HISS + one-dimensional multiphonon theory with HSE06 coupling gives a hafnium monovacancy (V_Hf) in monoclinic HfO2 (total spin moment of 0 μB in the 0 charge state and 1 μB in the -1 charge state) (remark: a lower electronic state was found; the carrier changes its orbital on the way; one vibration describes it poorly; the host also self-traps holes; other routes probably dominate; such values missed their lab check badly, and real capture can be far faster) a direct multiphonon-emission cross section for valence-band hole capture at 300 K, q = -1 of 3.8e-15 cm².